First-principles data

Hf3Se4 (C2/m, #12)
functional: DFT (r2SCAN)
real dielectric function ε1(633 nm): 1.3
imaginary relative permittivity (2nk) at 633 nm: 4.5

AgCuGeF6 (P-31c)
functional: DFT (r2SCAN)
real dielectric function ε1(633 nm): 2.5
imaginary relative permittivity (2nk) at 633 nm: 0.25

Y4MgAg2Zn (R-3m)
functional: DFT (r2SCAN)
real dielectric function ε1(633 nm): -1.5
imaginary relative permittivity (2nk) at 633 nm: 12

La5NSe4 (I4/mmm, #139)
functional: r2SCAN+rVV10
real dielectric function ε1(633 nm): -0.42
imaginary relative permittivity (2nk) at 633 nm: 1.9

Ga4Ag3PdSr2 (P-4m2, #115)
functional: DFT (r2SCAN)
real dielectric function ε1(633 nm): -16
imaginary relative permittivity (2nk) at 633 nm: 11

PtIr2Hf (P4/mmm, #123)
functional: DFT (r2SCAN)
real dielectric function ε1(633 nm): 5.0
imaginary relative permittivity (2nk) at 633 nm: 20

ZnGe2P (Pmm2, #25)
functional: DFT (r2SCAN)
real dielectric function ε1(633 nm): 11
imaginary relative permittivity (2nk) at 633 nm: 6.4

Bi3Y6Sb2Se (C2/m, #12)
functional: r2SCAN+rVV10
real dielectric function ε1(633 nm): 9.8
imaginary relative permittivity (2nk) at 633 nm: 12

Zr2Pt9Sb (P4/mmm)
functional: DFT (r2SCAN)
real dielectric function ε1(633 nm): 16
imaginary relative permittivity (2nk) at 633 nm: 31

Sn2Ni4Sm (I4/mcm, #140)
functional: DFT (r2SCAN)
real dielectric function ε1(633 nm): -1.3
imaginary relative permittivity (2nk) at 633 nm: 15

Sc3ZnCa3S8 (R-3m, #166)
functional: DFT (r2SCAN)
real dielectric function ε1(633 nm): 5.3
imaginary relative permittivity (2nk) at 633 nm: 0.29

Sn5Te4Se (I4/mmm, #139)
functional: r2SCAN+rVV10
real dielectric function ε1(633 nm): -20
imaginary relative permittivity (2nk) at 633 nm: 54